When ThY3P4 (Cmmm) is calculated with r2SCAN meta-GGA, the imaginary dielectric function ε2 (interband only) at 0.5 eV is 2.3, the imaginary dielectric function ε2 (interband only) at 0.75 eV is 0.68, the imaginary dielectric function ε2 (interband only) at 1 eV is 0.24, the imaginary dielectric function ε2 (interband only) at 1.25 eV is 0.16, the imaginary dielectric function ε2 (interband only) at 1.5 eV is 1.0 and the imaginary dielectric function ε2 (interband only) at 2 eV is 6.8.
When Pd7SnSb2Te2 (I4/mmm) is calculated with r2SCAN meta-GGA, the imaginary dielectric function ε2 (interband only) at 0.5 eV is 41, the imaginary dielectric function ε2 (interband only) at 0.75 eV is 51, the imaginary dielectric function ε2 (interband only) at 1 eV is 56, the imaginary dielectric function ε2 (interband only) at 1.25 eV is 41, the imaginary dielectric function ε2 (interband only) at 1.5 eV is 33 and the imaginary dielectric function ε2 (interband only) at 2 eV is 19.